| formula | symmetry | case | functional | remark | result |
|---|---|---|---|---|---|
| the reaction RuO4* → RuO3* + O* on Ru(0001) precovered with 5.9 CH3 per nm² | - | 1.02 nm² cell | rev-vdW-DF2 | this method missed its lab check on clean surfaces' barriers; an adsorbed state may be short-lived; it may split as it lands | activation barrier relative to the adsorbed reactant 0.10 eV |
| amorphous In-Zn-O with In:Zn = 5:1 | - | Zn atom (bonded to 4 O; 2.39 Å from the defect) (the higher in coupling of 2 such) at interstitial H (charge -1; as a hydroxyl; nearest metals Zn at 2.4 Å, Zn at 2.4 Å, Zn at 2.5 Å, In at 2.5 Å and In at 3.1 Å) | r2SCAN | such values missed their lab check; a learned potential made the glass; metals trap two of the electrons, and in HSE06 such forms are almost never as stable as charge +1; includes a lasting rearrangement of the glass | ⁶⁷Zn quadrupolar coupling constant C_Q 35.1 MHz; quadrupole asymmetry parameter η 0.30 |
| initially bare ZrN(100), after adsorbing 14.3 H per nm² | - | removal of one surface atom as Zr(g), 0.84 nm² cell | rev-vdW-DF2//r2SCAN+rVV10 | not checked against measurements; a rebuilt layer, which a real surface needn't reach; an upper bound | minimum removal energy over the sites sampled, any ligands coming from the surface 9.37 eV |
| a-In–Ga–Zn–O with cation ratio In:Ga:Zn = 1:2:1 | - | In atom (neighbours O at 2.08, 2.16, 2.21, 2.25 and 2.33 Å; nearest metal Zn at 2.99 Å; 2.83 Å from the defect) at interstitial H (charge +1; as a hydroxyl; nearest metals Ga at 2.5 Å, Zn at 2.5 Å, Zn at 2.6 Å, In at 2.8 Å and Ga at 3.0 Å) | LAK ΔSCF on r2SCAN geometries | not checked against measurements; a learned potential made the glass; without the cell's charged background, about 0.2 eV higher per unit of positive charge | In 3d core-level binding energy shift relative to the In average in the defect-free film 1.05 eV |
| BiSbTe3 | No. 10 | manganese-for-antimony substitution, ordered alloy | r2SCAN+rVV10 | - | number of unpaired electrons (q = -1) 5; on-site magnetic moment of Mn in the -1 charge state, integrated over the PAW sphere 4.37 Bohr magnetons |
| hydrogen-free a-SiOC containing 9 at.% carbon (Si42C10O64 cell) | - | reaction Si-C + HCl → Si-Cl + H-C of one molecule with one Si-C bond, Si–C 1.89 Å, one bond taken as typical, target Si linked to 2 O and 2 C, outgoing C linked to 4 Si at 84°/103°/112° to the bond | r2SCAN on r2SCAN+rVV10 geometries | barely checked against measurements; the glass is a bond-switching model; other bonds change too; probably about 0.2 eV too low, to judge by coupled cluster on molecules | energy of the transition state with respect to the separated reactants (free molecule and glass) 4.54 eV; E_act with respect to the molecule's most favorable state next to the bond 2.72 eV |
| low-cristobalite SiO2(101) (single-silanol coverage: 4.9 nm⁻²) | - | band of the O-H stretch of weakly hydrogen-bonded OH bonded to Si (one mode per cell) at the reacting site after the step Zn-O-H* + Hf(NMe2)4 → Zn-O-Hf(NMe2)3* + HNMe2 (earlier: ZnMe2 binds at O-H and loses Me as CH4, then H2O replaces the grafted group's Me with OH, releasing CH4), computational cell 1.6 nm² in area | rev-vdW-DF2 | such values missed their lab check in r2SCAN+rVV10; the product may have lower forms | harmonic frequency ω 3458 1/cm |
| a-In–Ga–Zn–O with cation ratio In:Ga:Zn = 2:1:3 | - | O atom (bonded to 2 In, 1 Ga and 1 Zn; 2.78 Å from the defect) at an O vacancy (charge +2; the missing O was bonded to 2 In and 1 Zn; nearest metals In at 2.3 Å, In at 2.5 Å, Zn at 2.8 Å, Ga at 2.9 Å and Ga at 3.0 Å) | r2SCAN | not checked against measurements; a learned potential made the glass; without the cell's charged background, about 0.2 eV higher per unit of positive charge; with the core hole its sign may differ | ΔEB(O 1s, initial state) with respect to the pristine-film O average 0.83 eV; initial-state chemical shift of the O 1s XPS binding energy from the same atom's defect-free value 0.23 eV |
| monoclinic HfO2 (-111) surface after fluorination (18.3 × 10¹⁴ F atoms/cm²) | - | O atom (bonded to Mo) of intact adsorbed MoOCl4, coverage = 0.76/nm2 | HSE06 ΔSCF on r2SCAN+rVV10 geometries | its lab check passed, but had no case like this; the surface is metastable, as it has a lower form | EB(O 1s) (adsorbate-free surface E_vac = 0, calibrated to one experimental line) 538.16 eV; O 1s relative binding energy (substrate line set to zero) 0.21 eV |
| antipolar o-ZrO2 (Pbca) | - | film constrained in plane to the (011) net of the polar phase, biaxially strained by +2%, in its own energetically favored orientation | r2SCAN+rVV10 | not checked against measurements | shortest pseudocubic lattice parameter 5.035 Å; bpc (apc ≤ bpc ≤ cpc) 5.103 Å; longest edge of the pseudocubic cell 5.376 Å |
| beta-Ga2O3 | No. 12 | complex of a hafnium-for-gallium substitution and a beryllium-for-gallium substitution, charge state +1, total spin 1/2, Ga sites with CN = 4 (avg. Ga–O 1.84 Å) and CN = 6 (avg. 2.00 Å), point group ≈ C1 | r2SCAN on HSE06 geometries | - | N↑ − N↓ summed over all Be atoms -0.01 electrons; N↑ − N↓ summed over all Ga atoms -0.02 electrons; N↑ − N↓ summed over all Hf atoms 0.00 electrons; N↑ − N↓ summed over all O atoms 1.03 electrons |
| bare, unpassivated NiSi(010) (space group No. 62, Pnma setting, b shortest) | - | C atom (in C8H24N4Ta; bonded to 3 H and N; one of 8 alike) of reacted Ta(NMe2)5 (split into C8H24N4Ta (on Ni and Si) and C2H6N (on Ni and Si)), coverage = 0.44/nm2 | r2SCAN ΔSCF on r2SCAN+rVV10 geometries | not checked against measurements; the thin slab distorts; the surface is metastable, as it has a lower form; other products may be lower | initial-state part of the C 1s shift (relative to C bonded to 3 H and N in gaseous Ta(NMe2)5, after adding the adsorbate-free surface's work function) 1.94 eV |
| Al2Pt | No. 225 | freestanding 1.08 nm thick membrane with (100) surface orientation, made, thickness 7 atomic layers, two Al-terminated surfaces, T = 300 K, I ∥ [011], resolved by atomic-sphere weights | r2SCAN | - | G_layer/G_total (ballistic, layer 1 from the top, Al) 9.8 %; G_layer/G_total (ballistic, layer 2 from the top, Pt) 20.1 %; G_layer/G_total (ballistic, layer 3 from the top, Al) 8.7 %; G_layer/G_total (ballistic, layer 4 from the top, Pt) 22.6 % |
| WC | P-6m2 | He migration by the interstitial mechanism, in the slowest direction, within the (001) plane | PBEsol + harmonic transition-state theory on rescaled r2SCAN geometries and vibrations | not checked against measurements | log₁₀ D (D in m²/s) at 100 °C -30.4; log₁₀ D (D in m²/s) at 400 °C -19.7; log₁₀ D (D in m²/s) at 800 °C -14.7; Arrhenius activation energy Ea of diffusion at 400 °C 1.78 eV; common logarithm of the diffusion frequency factor D₀ in m²/s at 400 °C -6.3 |
| the reaction Al(N(CH3)2)3* → Al(N(CH3)2)2* + N(CH3)2* on Al-terminated θ-CuAl2(001) precovered with 8.2 Cl per nm² | - | 1.83 nm² cell | RPBE//rev-vdW-DF2 | the surface itself rearranges; the layer rearranges into a higher form than its reference, and a lower one may exist; getting through the layer probably has a higher barrier; only an estimate, as no saddle converged; it binds differently on the clean surface | TS energy shift, covered minus clean surface, gas-referenced 4.02 eV |
| amorphous InGaZnO4 with 6.9 OH groups/nm² | - | C atom (in C6H14O2Ti; bonded to 3 H and C; one of 4 alike) of the adsorbed product of the step O-H* + O-Ti(OiPr)3* → (O)2Ti(OiPr)2* + iPrOH (earlier: Ti(OiPr)4 binds at O-H and loses OiPr as iPrOH), coverage = 0.86/nm2 | r2SCAN on r2SCAN+rVV10 geometries | one small patch, and a learned potential made the glass; the surface is metastable, as it has a lower form; the product may have lower forms | Q_Bader of C (ground state) 0.01 e; Q_Bader of C (final state, incl. core-hole charge) -1.10 e; Bader electron gain ΔN of the adsorbate in response to core ionization (overestimates the transferred charge) 0.12; difference between the highest and lowest initial-state C 1s shifts of like atoms 0.33 eV |
| a regular Si-O bond near the interface of SiO2 on Si(001) | - | 0.5 Å into the Si from interface 1, total charge 0, reaction: Si-O + H2 → Si-H + H-O | HSE06 + transition-state theory with a kT/h prefactor | one path at one site in one model; not checked against measurements | log₁₀ of the forward reaction rate (s⁻¹) including zero-point energy at 125 °C -13.2; log₁₀ of the forward reaction rate (s⁻¹) including zero-point energy at 400 °C -2.3; common logarithm of the zero-point-corrected back-reaction rate in s⁻¹ at 125 °C 0.9; common logarithm of the zero-point-corrected back-reaction rate in s⁻¹ at 400 °C 6.1 |
| interstitial H atom close to the interface of amorphous HfO2 with single-layer WS2 | - | 5.6 Å into the amorphous HfO2 from interface 2, bonded to 1 O at charge +1, bonded to 3 Hf at charge -1, Fermi level at the VBM of monolayer WS2, against H2 molecules | r2SCAN+rVV10 | one site in one model; the H stays a proton, with its electrons on the stack's own atoms; not checked against measurements | defect formation energy in charge state 0 2.44 eV |
| gaseous Zr(C7H7)(C5H4Me) (C7H7 has SMILES C1=CC=C[CH-]C=C1) | - | from the crystal, s.g. P21/c, 4 f.u./primitive cell | rev-vdW-DF2 | - | harmonic wavenumber of the lowest-frequency vibrational mode 5 1/cm |
| reaction Ti(Cp)* + H* → Ti* + CpH* on Si/Ti-terminated Ti5Si3(0001) | - | - | optB88-vdW//rev-vdW-DF2 | the same calculation in rev-vdW-DF2 missed its lab check; the program warned about an electronic state; the path's real top is probably higher; only an estimate, as no saddle converged | reaction barrier referenced to the separately adsorbed reactants 3.08 eV |
| one Ta atom on free-standing pristine monolayer 1H-MoS2, at 2% biaxial tension | - | at its deepest site | r2SCAN+rVV10 | a lower state that displaces an atom of the sheet isn't counted | total spin magnetic moment 1 Bohr magnetons |
| clean W(110) + 14.2 H/nm² | - | recoil ejection of WH from the surface, kick along the outward normal to the entire WH group with the ligands it shares with neighbours, 10 W–W, 2 W–H and 2 H–W surface bonds, W 1.10 Å beneath the top atom, cell area 0.85 nm², 0 K | r2SCAN | - | pre-kick average length of its W-W surface bonds 2.89 Å; mean length of its W-H bonds to the surface before the kick 2.04 Å; mean length of its H-W bonds to the surface before the kick 2.04 Å; initial W-H bond length within the group 1.90 Å; net Bader (AIM) charge on the group in the pre-recoil state -0.06 e; Bader effective charge of the struck tungsten atom before momentum transfer 0.35 e |
| one He atom on free-standing graphene with a four-atom hole (one C and its three neighbours) | - | at the top of the permeation barrier | rev-vdW-DF2 on r2SCAN+rVV10 geometries | the spin state depends on the k-mesh | net magnetic moment 0.00 Bohr magnetons |
| clean GaAs(001)-c(4×4)β | - | reaction In(CH3)3(g) → In(CH3)2* + CH3* (dissociative adsorption) at the two atoms of one dimer (bare As and bare As), the dimer is the middle one of its block, 1.28 nm² cell | RPBE//r2SCAN+rVV10 | not checked against measurements | adsorption energy before reaction (negative if bound) 0.20 eV; reaction energy from separated reactants to product -0.13 eV |
| H-covered Si(111) | - | reaction Ga(CH3)3(g) + H* → Ga(CH3)2* + CH4(g) (exchange with a surface group; the two bonds swap partners) at a surface Si atom, 1.15 nm² cell | r2SCAN+rVV10 | - | transition-state interatomic distance of the Ga–Si bond made in the reaction 2.76 Å; transition-state interatomic distance of the C–H bond made in the reaction 1.62 Å; TS bond length of the Ga–C bond that is cleaved 2.15 Å; TS bond length of the Si–H bond that is cleaved 1.85 Å; lower bound on the imaginary vibrational wavenumber of the transition state 1098 1/cm |
| 4-atom nickel nucleus on the clean TaC(100) surface | - | lowest-energy isomer identified, without surface reaction | RPBE | the same calculation in r2SCAN+rVV10 missed its lab check | binding energy per atom relative to isolated adatoms (positive = bound) 0.67 eV; detachment energy of one atom to an isolated adatom 1.00 eV; energy per atom above the bulk-metal reference 0.47 eV; per-atom atomisation energy of the adsorbed cluster into gas-phase atoms, leaving the clean slab 3.66 eV; E_2 + E_2 − EN (adsorbed clusters, N the total number of atoms) 0.84 eV |
| amorphous In-Ga-O with In:Ga = 1:2 | - | H atom (neighbours Ga at 1.62 Å (which has 3 O), In at 2.11 Å (5 O), In at 2.44 Å (5 O); nearest O at 2.58 and 2.73 Å) at an O vacancy holding one H (charge +1; as H on metal; the missing O was bonded to 2 In and 1 Ga; nearest metals Ga at 1.7 Å, In at 2.1 Å, In at 2.3 Å, Ga at 3.4 Å and Ga at 3.5 Å) | HSE06 on r2SCAN geometries | such values missed their lab check, which had only other elements; a learned potential made the glass | ²H NMR quadrupolar coupling parameter C_Q 0.077 MHz; quadrupole asymmetry parameter η 0.31 |
| dissociation of adsorbed NiHCl into NiCl* and H* on Al-terminated Ni2Al3(10-11) | - | - | harmonic transition-state theory on RPBE//rev-vdW-DF2 | - | log10(k1/s⁻¹), forward step, T = 200 °C 10.2; log10(k1/s⁻¹), forward step, T = 300 °C 10.8; log10(k1/s⁻¹), forward step, T = 400 °C 11.2; log10 of the site-normalized backward rate constant in s⁻¹ at unit coverages, 300 °C 9.4 |
| ZrSiO4 | No. 141 | manganese in an interstitial position, most stable configuration on the diffusion path | r2SCAN | the supercell may bias an open shell's anisotropy; not checked against measurements | algebraically smallest eigenvalue of Pij, the elastic dipole tensor, in the +3 charge state with EF at the valence-band edge (positive if the crystal expands) 11.9 eV; intermediate principal component of the defect elastic dipole in charge state +3, Fermi energy at the valence-band maximum, positive for a defect that expands the host 13.9 eV; P1 in the +3 charge state for EF = Ev (elastic dipole principal values ordered P1 ≥ P2 ≥ P3, positive for dilatation of the crystal) 20.8 eV |
| (111) SrF2 | - | reaction Sr* + 2 F* + Ga(NMe2)3(g) → Sr vacancy + SrF(NMe2)(g) + GaF(NMe2)2(g) at a top Sr atom (originally bonded to 7 F), periodic surface cell, 1.29 nm² in area | ωB97M-V//r2SCAN+rVV10 | r2SCAN+rVV10 missed its lab check on which materials etch | total reaction energy per atom removed 7.88 eV |
| α-Al2O3 | R-3c | C on O's site next to a vacancy of O, net spin 0 μB at charge 0 and 1 μB at charge -1 | HISS | a lower electronic state was found; such barriers missed their lab check, and real ones can be far lower | electron capture barrier Eb (classical, CCD, initial charge state q = 0) 0.85 eV; Marcus barrier for electron capture in charge state 0 0.84 eV |
| 4H-SiC | - | complex of a gallium-for-silicon substitution and a carbon-on-silicon antisite, polytype 4H, total charge Q = -1, local symmetry Cs | PBEsol at r2SCAN's lattice | - | mean C–C distance (defect C to 3 neighbours) 1.648 Å |